First-principles data

ruthenium(IV) oxide (space group P42/mnm), F(i), most favorable site, F coordination: 3 Ru + 4 O, host O off-lattice / DFT-r2SCAN (remark: run without spin, though r2SCAN would give the crystal moments) / d_min(F-Ru) 2.04 angstrom / d_min(F-O) 2.09 angstrom / off-center displacement of F from the vacancy at the nearest ideal O site 1.39 angstrom